{"compound": "Ag7Cu2Sn3", "space_group": "#156", "method": "PBEsol", "calculated bandgap energy [eV]": 0.00}
{"compound": "Mo2O7Y2", "space_group": "#227", "method": "TM", "total magnetic moment per atom [μB per atom]": 0.36}